DFT results

Zn₆CuPt₅ (space group No. 10) / r²SCAN / nearest-neighbour bond length d(Pt–Zn) 2.61 Å / nearest-neighbour bond length d(Cu–Zn) 2.65 Å
PtV₃Ta₂ (space group No. 194) / r²SCAN / closest V–V contact distance 2.38 Å / nearest-neighbour bond length d(V–Pt) 2.59 Å / nearest-neighbour bond length d(Ta–Pt) 2.93 Å
Cu₂PtMn (space group No. 139) / r²SCAN / closest Cu–Cu contact distance 2.64 Å / nearest-neighbour bond length d(Mn–Pt) 2.64 Å
Ge₃As₂Te₆ (space group No. 166) / r²SCAN+rVV10 / nearest-neighbour bond length d(As–Te) 2.83 Å / nearest-neighbour bond length d(Ge–Te) 2.93 Å
Fe₂MnTi (space group No. 123) / r²SCAN / nearest-neighbour bond length d(Mn–Fe) 2.59 Å / nearest-neighbour bond length d(Ti–Fe) 2.59 Å
AgCeBaTe₂Se (space group No. 63) / r²SCAN+rVV10 / nearest-neighbour bond length d(Ag–Se) 2.71 Å / nearest-neighbour bond length d(Ag–Te) 2.79 Å / nearest-neighbour bond length d(Ce–Se) 3.00 Å / nearest-neighbour bond length d(Ba–Se) 3.30 Å
Ru₃ZrB₂ (space group No. 191) / r²SCAN / nearest-neighbour bond length d(Ru–B) 2.16 Å / closest Zr–Zr contact distance 2.97 Å
Fe₄ZrGe₆ (space group No. 121) / r²SCAN / nearest-neighbour bond length d(Fe–Ge) 2.27 Å / nearest-neighbour bond length d(Zr–Fe) 2.92 Å
AlIr₃Sc₄ (space group No. 123) / r²SCAN / nearest-neighbour bond length d(Sc–Ir) 2.79 Å / nearest-neighbour bond length d(Sc–Al) 2.84 Å
WTi₄ (space group No. 11) / r²SCAN / nearest-neighbour bond length d(Ti–W) 2.56 Å / closest Ti–Ti contact distance 2.73 Å
Cs₂HgN₂O₆ (space group No. 12) / r²SCAN / nearest-neighbour bond length d(N–O) 1.25 Å / nearest-neighbour bond length d(Cs–O) 3.15 Å / nearest-neighbour bond length d(Hg–O) 3.22 Å
Mg₁₇Ca₂ (space group No. 166) / r²SCAN / closest Mg–Mg contact distance 2.98 Å / nearest-neighbour bond length d(Ca–Mg) 3.61 Å